When the Ca-Y-Pd-Al compound CaY2Pd3Al3 (space group Amm2) is calculated with r²SCAN, the closest Pd–Al contact distance is 2.63 angstrom, the closest Y–Pd contact distance is 2.93 angstrom and the closest Ca–Pd contact distance is 2.96 angstrom.
We ran r2SCAN+U on Ba2 O6 Po1 Pu1 (space group P-1) and found that its closest Pu–O contact distance is 2.23 angstrom, its closest Po–O contact distance is 2.24 angstrom and its closest Ba–O contact distance is 2.68 angstrom.
When Mn2 O8 P2 Sr1 (space group P-1) is calculated with r2SCAN+U, the closest P–O contact distance is 1.50 angstrom, the closest Mn–O contact distance is 2.08 angstrom and the closest Sr–O contact distance is 2.38 angstrom.
We ran r2SCAN+rVV10 on Tl2Sn3S6 (space group C2/m) and found that its closest Sn–S contact distance is 2.58 angstrom and its closest Tl–S contact distance is 3.13 angstrom.
When the Y-Co-Ni compound YCo3Ni2 (space group P6/mmm) is calculated with r²SCAN, the Co–Co nearest-neighbor distance is 2.43 angstrom, the closest Co–Ni contact distance is 2.44 angstrom and the closest Y–Ni contact distance is 2.81 angstrom.
We ran r2SCAN+rVV10 on C14H12N2O5S (space group P21) and found that its closest H–N contact distance is 1.02 angstrom, its closest C–H contact distance is 1.08 angstrom, its closest C–O contact distance is 1.22 angstrom, its closest O–N contact distance is 1.22 angstrom, its C–C nearest-neighbor distance is 1.38 angstrom and its closest O–S contact distance is 1.43 angstrom.
We ran r²SCAN on La2Ir4InSn3 (space group P-4m2) and found that its closest Ir–Sn contact distance is 2.59 angstrom, its closest Ir–In contact distance is 2.69 angstrom and its closest La–Ir contact distance is 3.39 angstrom.
We ran r2SCAN+rVV10 on C5H6N2O4 (space group P-1) and found that its closest H–O contact distance is 0.99 angstrom, its closest H–N contact distance is 1.04 angstrom, its closest C–H contact distance is 1.08 angstrom and its closest C–O contact distance is 1.21 angstrom.